Crystal	Functional	Result
Ag₃Pd overlayer on the Ag(111) substrate at 50 °C	RPBE harmonic vibrations	M-CO stretch of top-site CO 404 cm^-1
Ir₃Zn/Os/Ir(111) under +2% strain at 210 °C	RPBE harmonic vibrations	M-CO stretch of top-site CO 499 cm^-1; ν_C–O (on-top CO) 2019 cm^-1
Pt3Ge/Ru(0001) at −2% strain, 150 °C	RPBE harmonic vibrations	M-CO stretch of top-site CO 440 cm^-1; ν_C–O (on-top CO) 2062 cm^-1
Cu₃Pd/Rh(111) slab strained by +2% and held at 90 °C	RPBE harmonic vibrations	M-CO stretch of top-site CO 421 cm^-1; ν_C–O (on-top CO) 2050 cm^-1